crystal; space group; case; functional; remark; result; experiment
C8H9NSe; No. 2; 1.5 GPa; r2SCAN+D3(BJ); doubtful: two programs disagree under rVV10; lattice constant a 6.085 Å; -
tetragonal SrHfO3; No. 140; +1.5% uniaxial strain parallel to [110]; hybrid DFT (HSE06); -; "lattice constant a 5.768 Å; lattice constant c 8.228 Å; density 7.622 g/cm³; mean distance to the nearest neighbour 2.180 Å; shortest distance from Hf to its first shell of neighbours 2.057 Å; longest distance from Hf to its first shell of neighbours 2.093 Å"; unstrained SrHfO3 (perovskite): density 7.74 g/cm³ (from unit-cell volume)
Pb3CdSe4; No. 123; atomic ordering with P4mm symmetry; DFT (r2SCAN); -; "lattice constant a 4.315 Å; lattice constant c 12.04 Å; density 7.777 g/cm³; mean distance to the nearest neighbour 2.914 Å"; -
Ga2AlB2N5; No. 160; 9 GPa; DFT (r2SCAN); -; "lattice constant a 2.905 Å; lattice constant c 35.77 Å; density 4.917 g/cm³; mean distance to the nearest neighbour 1.680 Å; shortest distance from N to its first shell of neighbours 1.489 Å; longest distance from N to its first shell of neighbours 1.911 Å"; -
AuCuBr6; No. 148; biaxially strained by -2% in the (0001) plane; DFT (r2SCAN); -; "lattice constant a 6.445 Å; lattice constant c 17.56 Å; density 5.833 g/cm³; mean distance to the nearest neighbour 2.539 Å; shortest distance from Au to its first shell of neighbours 2.571 Å; longest distance from Au to its first shell of neighbours 2.571 Å"; -
C5H8NO3PS; No. 14; -; HSE06+D3; -; "lattice constant a 7.879 Å; lattice constant b 10.94 Å; lattice constant c 9.074 Å; density 1.648 g/cm³; mean distance to the nearest neighbour 1.155 Å; β of the conventional cell 95.48 °"; -
AuCuZn2; No. 59; biaxially strained by -2.4% in the (001) plane; DFT (r2SCAN); -; "lattice constant a 4.300 Å; lattice constant b 5.442 Å; lattice constant c 4.772 Å; density 11.64 g/cm³; mean distance to the nearest neighbour 2.634 Å; shortest distance from Zn to its first shell of neighbours 2.620 Å"; -
C4F6; No. 166; -; HSE06+D3; doubtful: two programs disagree under rVV10; "lattice constant a 7.750 Å; lattice constant c 8.021 Å"; -
tetragonal SrZrO3; -; 3 GPa; DFT (r2SCAN); -; "lattice constant a 5.736 Å; lattice constant c 8.331 Å; density 5.496 g/cm³; mean distance to the nearest neighbour 2.186 Å; shortest distance from Zr to its first shell of neighbours 2.083 Å; longest distance from Zr to its first shell of neighbours 2.084 Å"; "SrZrO3 (tetragonal perovskite, I4/mcm) at ambient pressure: density 5.3 g/cm³ (1173 K, theoretical density); SrZrO3 (tetragonal, I4/mcm) at ambient pressure: a = 5.85, c = 8.295 Å (high-temperature form, above 900 C)"
RbLi3S2; C2/m; -; hybrid DFT (HSE06); -; "lattice constant a 15.96 Å; lattice constant b 4.145 Å; lattice constant c 8.239 Å; density 2.286 g/cm³; mean distance to the nearest neighbour 2.508 Å; β of the conventional cell 114.7 °"; -
SrMgPt2Si2; No. 164; -; DFT (r2SCAN); -; "lattice constant a 4.237 Å; lattice constant c 7.421 Å; density 8.037 g/cm³; mean distance to the nearest neighbour 2.656 Å"; -
stannite-type Cu2ZnSiTe4; -; +3% uniaxial strain parallel to [110]; hybrid DFT (HSE06); -; "lattice constant a 6.079 Å; lattice constant c 11.78 Å; density 5.577 g/cm³; mean distance to the nearest neighbour 2.574 Å; shortest distance from Si to its first shell of neighbours 2.544 Å; longest distance from Si to its first shell of neighbours 2.554 Å"; "unstrained Cu2ZnSiTe4 (stannite, I-42m): density 5.77 g/cm³ (300 K, X-ray); unstrained Cu2ZnSiTe4 (tetragonal, I-42m): a = 5.961, c = 11.789 Å"